DFT results

atomic O adsorbed on fluorinated rutile SnO2(110), with 4.7 terminal F and 4.7 bridging F per nm² (coverage of 0.78 × 10¹⁴ cm⁻²) was studied in r2SCAN+rVV10, where its shortest bond length between an O atom of the adsorbate and an Sn atom of the surface equals 1.97 Å and its shortest O–O adsorbate–surface bond equals 1.48 Å.